Computed values

compound & symmetry & case & theory & result \\
\hline
ordered PtGe$_{0.5}$Si$_{0.5}$ & - & thin (010)-oriented layer, about 12 Å thick (on the ordered crystal's own axes) & GGA-PBEsol & density of states within about 0.2 eV of the Fermi level 0.454 states/eV per atom \\
V2MnFe & P4/mmm & (110) surface, 6.0 Å film & DFT-LDA & density of states within about 0.2 eV of the Fermi level 1.107 states/eV per atom; spin polarisation near the Fermi level -15.53 %; largest spin moment on one atom 0.461 μB \\
WMoN2 & Imm2 & - & GGA-PBE & density of states within about 0.2 eV of the Fermi level 0.534 states/eV per atom; mean Fermi velocity 5.763 10⁵ m/s \\
Co$_2$PtNiAl$_4$(1 1 0) surface & #123 & 4.0 Å film & GGA-PBEsol & density of states within about 0.2 eV of the Fermi level 0.980 states/eV per atom \\